Calculated properties

orthorhombic K2BeSiSe4 (space group Fddd) / r²SCAN+rVV10 / electron mass parallel to the a-axis 0.63 m_0 / electron effective mass along c 1.9 m_0 / electron effective mass along [010] 2.1 m_0
GaAlN2 (space group P3m1) / r2SCAN / electron effective mass in the ab plane 0.25 m_0 / electron effective mass along c 0.25 m_0
Ba3PbUS6 (space group R-3c) / r²SCAN+rVV10 / electron effective mass in the ab plane 28 m_0 / electron effective mass along c 27 m_0
monoclinic U2O3Br4 (space group C2/m) / r²SCAN+rVV10 / electron effective mass along c 3.1 m_0 / conduction-band effective mass along the bc-plane normal 42 m_0
trigonal RhSeF (space group P3m1) / r²SCAN+rVV10 / electron effective mass in the ab plane 1.1 m_0 / electron effective mass along c 1.3 m_0
orthorhombic Cs5Nb2S4Br9 (space group Immm) / r²SCAN+rVV10 / electron mass parallel to the a-axis 1.9 m_0
triclinic BaPtS6 (space group P-1) / r²SCAN+rVV10 / electron effective mass me* at 7° to [101] 0.49 m_0 / effective electron mass at 20° to the b* axis 1.7 m_0 / electron effective mass me* at 15° to [1−1−1] 2.5 m_0
C12H22N4 (space group P-1) / r²SCAN+rVV10 / electron effective mass at 8° from the a axis 1.4 m_0 / effective electron mass at 10° to the b* axis 3.7 m_0 / electron effective mass at 2° from the normal to the ab plane 38 m_0
monoclinic Au2B2SeS3 (space group C2) / r2SCAN / electron effective mass at 7° from the c axis 0.24 m_0 / me* at 7° from the (100) plane normal 0.34 m_0 / electron effective mass along [010] 0.36 m_0
AcGeSbO6 (space group P-31c) / r2SCAN / electron effective mass in the ab plane 0.39 m_0 / electron effective mass along c 0.46 m_0
La6IrO12 (space group R-3) / r2SCAN / electron effective mass in the ab plane 47 m_0 / electron effective mass along c 26 m_0
V4O5F7 (space group P1) / r²SCAN+U / me* at 33° from the (100) plane normal 0.78 m_0 / electron effective mass at 31° from the c axis 16 m_0